| Crystal | Space group | Case | Theory | Remark | Volume [Å³/atom] |
|---|---|---|---|---|---|
| TaV$_2$HfN$_4$ | P3m1 | - | DFT-PBE | - | 10.0 |
| NiPdSi$_2$ | Pmn2$_1$ | -4.5% uniaxial strain along [010] | DFT-PBE | - | 13.5 |
| ZrTa3Si4 | Pmm2 | - | PET-OMat-S (machine-learned potential) | - | 16.7 |
| CuAu-I AlGaAs$_2$ | - | - | GFN1-xTB (tight binding) | - | 22.8 |
| InCd$_3$ | Pm-3m | - | rev-vdW-DF2 | - | 22.8 |
| Ga$_4$Cr | Immm | - | PET-OMat-S (machine-learned potential) | not the ground state | 18.2 |
| Ga$_3$SbAs$_2$ | I-4m2 | - | DFT-PBE | - | 25.8 |
| Al3PAs2 | P3m1 | - | DFT (r2SCAN) | - | 22.0 |